DFT results

* Y3Ni6Ge2 (space group Im-3m): r²SCAN Y-site V_zz 4.36 ×10²¹ V/m², η_Q(Y) 0.00, Ni-site V_zz 2.38 ×10²¹ V/m², η_Q(Ni) 0.03, absolute value of the nuclear quadrupole coupling constant of nickel 9.33 MHz, position of the highest-frequency peak in the nickel NQR spectrum 4.66 MHz
* TlAmS2 (space group R-3m): r²SCAN+rVV10 Tl 6s PDOS at E_F (states/eV/Tl atom) 0.017, Tl 6p PDOS at E_F (states/eV/Tl atom) 0.048, Am 6d PDOS at E_F (states/eV/Am atom) 0.054, Am 5f PDOS at E_F (states/eV/Am atom) 1.28, S 3p PDOS at E_F (states/eV/S atom) 0.19